According to rVV10, a Se-for-Br substitution (Se_{Br}) in Br2ITl (C2/m) (on 1 of 16 sublattice sites) has a mean distance from the doped site to its nearest neighbour of 2.584 Å and a change in volume per atom of 0.819 %. According to r²SCAN, a S-for-F substitution (S_{F}) in elpasolite Cs2CuF6K (on 1 of 24 sublattice sites) has a mean distance from the doped site to its nearest neighbour of 2.209 Å and a change in volume per atom of 3.933 %.